HSE run on O8PbSiSn5 (space group P1, #1), close pair (remark: doubtful: the cells may differ in a second way, such as a distortion that only some of them made, so their differences needn't come from the stated change) finished: pair interaction energy (negative = attractive) = -0.431 eV
LDA run on Bi8ClSe5 (space group R3m, #160), middle pair (remark: doubtful: it includes the strain energy of another functional's geometry) finished: pair interaction energy (negative = attractive) = 0.412 eV
MS0 run on O7PSn2Sr4 (space group Cm, #8), middle pair (remark: doubtful: it includes the strain energy of another functional's geometry) finished: pair interaction energy (negative = attractive) = -3.788 eV
r²SCAN run on AuSi7C8 (space group Cm), close pair finished: pair interaction energy (negative = attractive) = -1.073 eV
GGA-PBEsol run on Al2Fe25 (space group I4/mmm, #139), middle pair (remark: doubtful: the cells may differ in a second way, such as a distortion that only some of them made, so their differences needn't come from the stated change) finished: pair interaction energy (negative = attractive) = -0.017 eV
GGA-PBEsol run on Ba3AlSb2SO8 (space group Cm), middle pair (remark: doubtful: the cells may differ in a second way, such as a distortion that only some of them made, so their differences needn't come from the stated change) finished: pair interaction energy (negative = attractive) = -1.214 eV
HSE run on As2CdCu5S6Se2 (space group P1, #1), middle pair (remark: doubtful: it includes the strain energy of another functional's geometry) finished: pair interaction energy (negative = attractive) = -0.206 eV
PET-OMAD-S (machine-learned potential) run on MoS3Te9W5 (space group P3, #143), close pair (remark: doubtful: it includes the strain energy of another functional's geometry) finished: pair interaction energy (negative = attractive) = -0.009 eV
rev-vdW-DF2 run on Ca3Zr3Te3S2O16 (space group P1), far pair (remark: doubtful: it includes the strain energy of another functional's geometry) finished: pair interaction energy (negative = attractive) = 0.008 eV
GGA-PBEsol run on Na2H6N4C4O5F (space group Cm, #8), close pair (remark: doubtful: the reference from which the result counts may be unsound) finished: pair interaction energy (negative = attractive) = -1.509 eV
PET-MAD-S 1.6 (machine-learned potential) run on ordered Hf0.25Ti1.75ZnN (space group Aem2, #39), far pair finished: pair interaction energy (negative = attractive) = 0.006 eV
SevenNet-l3i5 (machine-learned potential) run on Cu4O7PSc4 (space group P-6m2, #187), middle pair finished: pair interaction energy (negative = attractive) = 2.386 eV
OFR2 run on BiGa4N4Ti7 (space group Cm, #8), close pair (remark: doubtful: it includes the strain energy of another functional's geometry) finished: pair interaction energy (negative = attractive) = -2.839 eV
r²SCAN run on SnPt11Al4 (space group Pm), far pair (remark: doubtful: the cells may differ in a second way, such as a distortion that only some of them made, so their differences needn't come from the stated change) finished: pair interaction energy (negative = attractive) = 0.545 eV
GGA-PBEsol run on Hg11LiSe6Te6 (space group P1, #1), middle pair (remark: doubtful: the reference from which the result counts may be unsound) finished: pair interaction energy (negative = attractive) = 0.320 eV
r2SCAN+rVV10 run on Cd4P7Te (space group P1, #1), middle pair finished: pair interaction energy (negative = attractive) = -0.895 eV